DFT results

Compound & Case & Method & Remark & Result \\
\hline
Y/F co-substituted polar orthorhombic Hf0.5Zr0.5O2, Y at 6.25% of the cation sublattice and F at 3.12% of the anion sublattice & cell and ions relaxed to zero stress, single Hf15Zr15Y2O62F2 SQS cell & r2SCAN+rVV10 & - & effective coordination of O atoms 3.4; average bond distance of O to its bonded neighbors 2.142 Å; effective coordination of F atoms 3.0; average bond distance of F to its bonded neighbors 2.212 Å \\
tetragonal ZrO2 (P42/nmc) whose cation sites are 12.5% La and 6.25% Ge and whose O sites are 3.12% vacant for charge compensation & cell and ions relaxed to zero stress, single Zr26La4Ge2O62 SQS cell & r2SCAN+rVV10 & the tetragonal cell is distorted, and is tetragonal only on average & effective coordination of O atoms 3.0; average bond distance of O to its bonded neighbors 2.122 Å \\
monoclinic (P21/c) Hf0.5Zr0.5O2 with La on 6.25% of the cation sites and compensating vacancies on 1.56% of the O sites & clamped to the polar phase's (001) plane at -2% biaxial strain, in its own lowest orientation, one quasi-random Hf15Zr15La2O63 cell & r2SCAN+rVV10 & - & effective coordination of O atoms 3.3; average bond distance of O to its bonded neighbors 2.121 Å \\
Hf0.5Zr0.5O2:Al (18.8 cat%) in the monoclinic P21/c phase with compensating V_O on 4.69% of sites & cell and ions relaxed to zero stress, single Hf13Zr13Al6O61 SQS cell & r2SCAN+rVV10 & - & effective coordination of O atoms 3.1; average bond distance of O to its bonded neighbors 2.061 Å \\
Pca2_1 ZrO2:(Ga,Sc) with 3.12% Ga and 3.12% Sc on the cation sublattice and 1.56% charge-compensating V_O on the O sublattice & cell and ions relaxed to zero stress, single Zr30GaScO63 SQS cell & r2SCAN+rVV10 & - & effective coordination of O atoms 3.4; average bond distance of O to its bonded neighbors 2.135 Å \\
aluminum and tantalum co-doped HfO2, monoclinic P21/c polymorph, 3.12% and 3.12% of cation sites respectively & cell and ions relaxed to zero stress, single Hf30AlTaO64 SQS cell & r2SCAN+rVV10 & - & effective coordination of O atoms 3.4; average bond distance of O to its bonded neighbors 2.116 Å \\
monoclinic (P21/c) HfO2 with Al on 6.25% of the cation sites, Si on 3.12% of the cation sites and compensating vacancies on 1.56% of the O sites & stress-free, one quasi-random Hf29Al2SiO63 cell & r2SCAN+rVV10 & - & effective coordination of O atoms 3.1; average bond distance of O to its bonded neighbors 2.072 Å \\
NaCl-type GaN with zinc substituting for 2.08% of the cations and oxygen for 2.08% of the anions & cell and ions relaxed to zero stress, single Ga47ZnN47O SQS cell & r2SCAN+rVV10 & - & effective coordination of O atoms 6.0; average bond distance of O to its bonded neighbors 2.166 Å \\
Al- and Ta-codoped o-ZrO2 (Pca2₁), Al at 3.12% and Ta at 3.12% of the cation sublattice & cell and ions relaxed to zero stress, single Zr30AlTaO64 SQS cell & r2SCAN+rVV10 & - & effective coordination of O atoms 3.3; average bond distance of O to its bonded neighbors 2.131 Å \\
barium-doped tetragonal Hf0.5Zr0.5O2 (space group P42/nmc) with Ba on 9.38% of its cation sites and compensating vacancies on 4.69% of its O sites & cell and ions relaxed to zero stress, single Zr15Hf14Ba3O61 SQS cell & r2SCAN+rVV10 & the tetragonal cell is distorted, and is tetragonal only on average & effective coordination of O atoms 3.3; average bond distance of O to its bonded neighbors 2.151 Å \\
antipolar orthorhombic Pbca Hf0.5Zr0.5O2 with a scandium cation fraction of 6.25% and a compensating oxygen-vacancy concentration of 1.56% of O sites & lattice-matched to the polar phase's (001) plane under -3% biaxial strain, own minimum-energy orientation, cation disorder from a single Hf15Zr15Sc2O63 SQS & r2SCAN+rVV10 & - & effective coordination of O atoms 3.4; average bond distance of O to its bonded neighbors 2.128 Å \\
Sc- and Nb-codoped o-ZrO2 (Pca2₁), Sc at 6.25% and Nb at 6.25% of the cation sublattice & cell and ions relaxed to zero stress, single Zr28Sc2Nb2O64 SQS cell & r2SCAN+rVV10 & - & effective coordination of O atoms 3.4; average bond distance of O to its bonded neighbors 2.135 Å \\
polar Pca2₁ phase of Hf0.75Zr0.25O2 with 6.25 cat.% La and compensating vacancies on 1.56% of O sites & cell and ions relaxed to zero stress, single Hf23Zr7La2O63 SQS cell & r2SCAN+rVV10 & - & effective coordination of O atoms 3.3; average bond distance of O to its bonded neighbors 2.137 Å \\
polar Pca2₁ phase of Hf0.5Zr0.5O2 with 12.5 cat.% Ga and compensating vacancies on 3.12% of O sites & (001)-oriented film at -2% biaxial strain, single Hf14Zr14Ga4O62 special quasirandom structure & r2SCAN+rVV10 & - & effective coordination of O atoms 3.3; average bond distance of O to its bonded neighbors 2.091 Å \\
Hf0.5Zr0.5O2:La (12.5 cat%) in the monoclinic P21/c phase with compensating V_O on 3.12% of sites & cell and ions relaxed to zero stress, single Hf14Zr14La4O62 SQS cell & r2SCAN+rVV10 & - & effective coordination of O atoms 3.3; average bond distance of O to its bonded neighbors 2.144 Å \\
antipolar orthorhombic (Pbca) Hf0.5Zr0.5O2 with Ge on 6.25% of the cation sites & stress-free, one quasi-random Hf15Zr15Ge2O64 cell & r2SCAN+rVV10 & - & effective coordination of O atoms 3.4; average bond distance of O to its bonded neighbors 2.120 Å \\
vacancy-compensated Pbcn-HfO2 containing 6.25 at.% Gd and 6.25 at.% Sc on a cation basis with 3.12% of its O sites empty & cell and ions relaxed to zero stress, single Hf28Gd2Sc2O62 SQS cell & r2SCAN+rVV10 & - & effective coordination of O atoms 2.9; average bond distance of O to its bonded neighbors 2.083 Å \\
antipolar orthorhombic Pbca Hf0.5Zr0.5O2 with a barium cation fraction of 3.12% and a compensating oxygen-vacancy concentration of 1.56% of O sites & cell and ions relaxed to zero stress, single Zr16Hf15BaO63 SQS cell & r2SCAN+rVV10 & - & effective coordination of O atoms 3.3; average bond distance of O to its bonded neighbors 2.136 Å \\
tetragonal (P42/nmc) HfO2 with Al on 12.5% of the cation sites, Si on 6.25% of the cation sites and compensating vacancies on 3.12% of the O sites & stress-free, one quasi-random Hf26Al4Si2O62 cell & r2SCAN+rVV10 & the tetragonal cell is distorted, and is tetragonal only on average & effective coordination of O atoms 2.7; average bond distance of O to its bonded neighbors 2.010 Å \\
polar Pca2₁ phase of Hf0.5Zr0.5O2 with 6.25 cat.% Sb and compensating vacancies on 1.56% of O sites & cell and ions relaxed to zero stress, single Hf15Zr15Sb2O63 SQS cell & r2SCAN+rVV10 & - & effective coordination of O atoms 3.4; average bond distance of O to its bonded neighbors 2.137 Å \\
tetragonal (P42/nmc) HfO2 co-doped with 9.38 at.% Sc and 9.38 at.% P (cation basis) & cell and ions relaxed to zero stress, single Hf26Sc3P3O64 SQS cell & r2SCAN+rVV10 & the tetragonal cell is distorted, and is tetragonal only on average & effective coordination of O atoms 2.8; average bond distance of O to its bonded neighbors 2.006 Å \\
tetragonal (P42/nmc) ZrO2 with Y on 9.38% of the cation sites and V on 9.38% of the cation sites & stress-free, one quasi-random Zr26Y3V3O64 cell & r2SCAN+rVV10 & - & effective coordination of O atoms 2.9; average bond distance of O to its bonded neighbors 2.072 Å \\
scandium-doped tetragonal Hf0.5Zr0.5O2 (space group P42/nmc) with Sc on 12.5% of its cation sites and compensating vacancies on 3.12% of its O sites & lattice-matched to the polar phase's (001) plane under 0% biaxial strain, own minimum-energy orientation, cation disorder from a single Hf14Zr14Sc4O62 SQS & r2SCAN+rVV10 & - & effective coordination of O atoms 3.4; average bond distance of O to its bonded neighbors 2.144 Å \\
monoclinic (P21/c) Hf0.5Zr0.5O2 with Cr on 18.8% of the cation sites and compensating vacancies on 4.69% of the O sites & stress-free, one quasi-random Hf13Zr13Cr6O61 cell & r2SCAN+rVV10 & the atoms moved further after the cell was relaxed, which leaves some stress & effective coordination of O atoms 3.3; average bond distance of O to its bonded neighbors 2.099 Å \\
Zn0.67Mg0.33O in the NaCl (B1) structure containing 16.7% beryllium on the metal sites & cell and ions relaxed to zero stress, single Zn24Mg16Be8O48 SQS cell & r2SCAN+rVV10 & - & effective coordination of O atoms 3.8; average bond distance of O to its bonded neighbors 1.901 Å \\
non-polar orthorhombic (Pbcn) HfO2 with Sc on 3.12% of the cation sites and Ta on 3.12% of the cation sites & stress-free, one quasi-random Hf30ScTaO64 cell & r2SCAN+rVV10 & - & effective coordination of O atoms 2.9; average bond distance of O to its bonded neighbors 2.077 Å \\
Li/Al co-substituted wurtzite ZnO with cation-site fractions of 8.33% Li and 8.33% Al & cell and ions relaxed to zero stress, single Zn40Li4Al4O48 SQS cell & r2SCAN+rVV10 & - & effective coordination of O atoms 3.8; average bond distance of O to its bonded neighbors 1.936 Å \\
Hf0.5Zr0.5O2:Mg (3.12 cat%) in the monoclinic P21/c phase with compensating V_O on 1.56% of sites & lattice-matched to the polar phase's (001) plane under -1% biaxial strain, own minimum-energy orientation, cation disorder from a single Zr16Hf15MgO63 SQS & r2SCAN+rVV10 & - & effective coordination of O atoms 3.4; average bond distance of O to its bonded neighbors 2.121 Å \\
polar Pca2₁ phase of Hf0.5Zr0.5O2 with 6.25 cat.% Gd and compensating vacancies on 1.56% of O sites & lattice-matched to the polar phase's (001) plane under -1% biaxial strain, own minimum-energy orientation, cation disorder from a single Hf15Zr15Gd2O63 SQS & r2SCAN+rVV10 & - & effective coordination of O atoms 3.4; average bond distance of O to its bonded neighbors 2.133 Å \\
ZrO2 in the antipolar Pbca structure, dual-substituted on the cation sublattice with 6.25% Gd and 6.25% Ta & cell and ions relaxed to zero stress, single Zr28Gd2Ta2O64 SQS cell & r2SCAN+rVV10 & - & effective coordination of O atoms 3.4; average bond distance of O to its bonded neighbors 2.145 Å \\
aluminum-doped tetragonal Hf0.5Zr0.5O2 (space group P42/nmc) with Al on 6.25% of its cation sites and compensating vacancies on 1.56% of its O sites & lattice-matched to the polar phase's (001) plane under 0% biaxial strain, own minimum-energy orientation, cation disorder from a single Hf15Zr15Al2O63 SQS & r2SCAN+rVV10 & the tetragonal cell is distorted, and is tetragonal only on average & effective coordination of O atoms 3.1; average bond distance of O to its bonded neighbors 2.104 Å \\
antipolar orthorhombic (Pbca) Hf0.5Zr0.5O2 with Y on 6.25% of the cation sites and compensating vacancies on 1.56% of the O sites & clamped to the polar phase's (001) plane at 0% biaxial strain, in its own lowest orientation, one quasi-random Hf15Zr15Y2O63 cell & r2SCAN+rVV10 & - & effective coordination of O atoms 3.4; average bond distance of O to its bonded neighbors 2.145 Å \\